Simulation summary

Compound & Functional & Result \\
\hline
HfS3 (001) [P2_1/m]/NiWO4 (120) [P2/c] stack & r²SCAN+rVV10 & interface separation energy 0.351 J m-2; shortest film–substrate distance 2.74 angstrom; interface dipole -0.770 eV \\
NaI (100) [Fm-3m]/SrTiO3 (100) [Pm-3m] stack & r²SCAN+rVV10 & interface separation energy 0.407 J m-2; shortest film–substrate distance 2.50 angstrom; interface dipole 0.743 eV \\
Cmcm CaAg(001) on Fm-3m Cu(111), fit 4 & r²SCAN+rVV10 & interface separation energy 2.28 J m-2; shortest film–substrate distance 2.53 angstrom; Φ(CaAg) − Φ(Cu) -1.68 eV \\
Fm-3m YSb(100) on Pnma NiSi(111) & r²SCAN+rVV10 & interface separation energy 1.95 J m-2; shortest film–substrate distance 2.49 angstrom; Φ(YSb) − Φ(NiSi) -0.442 eV \\